Calculated properties

According to DFT-PBEsol, AsTaO4 in Cmmm (at 4.5 GPa) has a lattice parameter a of 6.678 Å, a lattice parameter b of 6.809 Å, a lattice parameter c of 3.093 Å, a ρ_calc of 7.555 g cm⁻³, an average nearest-neighbor distance ⟨dNN⟩ of 1.993 Å and a minimum first-shell coordination distance d_min of Ta of 1.951 Å.
At the DFT-r2SCAN level, Ca3Ag3AsP2 in P-62m (P-62m ordering, 67% unlike pairs) shows a lattice parameter a of 7.090 Å, a lattice parameter c of 4.217 Å, a ρ_calc of 5.252 g cm⁻³ and an average nearest-neighbor distance ⟨dNN⟩ of 2.776 Å.
At the DFT-PBEsol level, Y2O2Te (yttrium oxytelluride) in I4/mmm (+2% (001) biaxial strain) shows a lattice parameter a of 3.967 Å, a lattice parameter c of 12.14 Å, a ρ_calc of 5.866 g cm⁻³, an average nearest-neighbor distance ⟨dNN⟩ of 2.480 Å, a minimum first-shell coordination distance d_min of O of 2.240 Å and a maximum first-shell bond length around oxygen of 2.240 Å.
At the DFT-PBE level, α-copper indium diselenide (-1% uniaxial deformation along [001]) shows a lattice parameter a of 5.881 Å, a lattice parameter c of 11.68 Å, a ρ_calc of 5.527 g cm⁻³, an average nearest-neighbor distance ⟨dNN⟩ of 2.492 Å, a minimum first-shell coordination distance d_min of Se of 2.439 Å and a maximum first-shell bond length around selenium of 2.652 Å. When unstrained CuInSe2 (I-42d) is measured, the density is 5.75 g/cm³. When unstrained CuInSe2 (chalcopyrite, I-42d) is measured, a = 5.789, c = 11.612 Å (298 K).
According to DFT-PBEsol, CaMgTe2 in P3m1 (+2.4% (0001) biaxial strain) has a lattice parameter a of 4.853 Å, a lattice parameter c of 7.577 Å, a ρ_calc of 3.434 g cm⁻³, an average nearest-neighbor distance ⟨dNN⟩ of 2.857 Å, a minimum first-shell coordination distance d_min of Mg of 2.779 Å and a maximum first-shell bond length around magnesium of 2.892 Å.
According to DFT-PBE, Pb2HfZrO6 in R3m (under an applied pressure of 6 GPa) has a lattice parameter a of 5.836 Å, a lattice parameter c of 14.45 Å, a ρ_calc of 9.122 g cm⁻³, an average nearest-neighbor distance ⟨dNN⟩ of 2.114 Å, a minimum first-shell coordination distance d_min of Zr of 2.030 Å and a maximum first-shell bond length around zirconium of 2.154 Å.
At the DFT-r2SCAN level, Y2O3 (yttrium(III) oxide) in P4_2/mcm shows a lattice parameter a of 5.346 Å, a lattice parameter c of 5.582 Å, a ρ_calc of 4.701 g cm⁻³ and an average nearest-neighbor distance ⟨dNN⟩ of 2.240 Å. In experiments on Y2O3 (bcc, Ia-3), the density is 5.03 g/cm³.
At the PBE+U level, CsCo3F10 in Pma2 shows a lattice parameter a of 7.760 Å, a lattice parameter b of 6.800 Å and a lattice parameter c of 7.138 Å.
According to DFT-r2SCAN, HfZr3CN3 in R3m (+0.5% uniaxial strain along [1-100]) has a lattice parameter a of 3.264 Å, a lattice parameter c of 31.89 Å, a ρ_calc of 8.594 g cm⁻³, an average nearest-neighbor distance ⟨dNN⟩ of 2.277 Å, a minimum first-shell coordination distance d_min of C of 2.292 Å and a maximum first-shell bond length around carbon of 2.305 Å.
At the DFT-PBE level, Cd3F2Br4 in I4/mmm (under an applied pressure of 4.5 GPa) shows a lattice parameter a of 7.718 Å, a lattice parameter c of 8.401 Å, a ρ_calc of 4.612 g cm⁻³, an average nearest-neighbor distance ⟨dNN⟩ of 2.418 Å, a minimum first-shell coordination distance d_min of Cd of 2.100 Å and a maximum first-shell bond length around cadmium of 2.672 Å.
At the DFT (LDA) level, Hf2ZrTi2N5 in R3m (+1.5% (0001) biaxial strain) shows a lattice parameter a of 3.138 Å, a lattice parameter c of 37.33 Å, a ρ_calc of 9.608 g cm⁻³, an average nearest-neighbor distance ⟨dNN⟩ of 2.184 Å, a minimum first-shell coordination distance d_min of Hf of 2.205 Å and a maximum first-shell bond length around hafnium of 2.238 Å.
According to DFT-PBE, TaMoC2 in P4/mmm (+1% uniaxial deformation along [110]) has a lattice parameter a of 3.141 Å, a lattice parameter c of 4.418 Å, a ρ_calc of 11.47 g cm⁻³, an average nearest-neighbor distance ⟨dNN⟩ of 2.208 Å, a minimum first-shell coordination distance d_min of Ta of 2.208 Å and a maximum first-shell bond length around tantalum of 2.234 Å.